Calculated properties

Q: What does HSE06 ΔSCF on r2SCAN+rVV10 geometries give for a surface Hf atom (bonded to 5 O and N, and to O of the adsorbate; 1.2 Å below the adsorbate-free surface's top heavy atom) beside the adsorbed product of the step N-H* + MoO2Cl2 → N-MoO2Cl* + HCl on monoclinic HfO2(001) after amination, with bridge-bonded NH2 at 3.8 nm⁻² and bridge-bonded OH at 3.8 nm⁻² (coverage 0.95 per nm²) (remark: its lab check passed, but had no case like this; the surface is metastable, as it has a lower form; the product may have lower forms; less sure for a transition metal in a compound)?
A: The Hf 4f7/2 relative binding energy (substrate line set to zero) is -0.30 eV.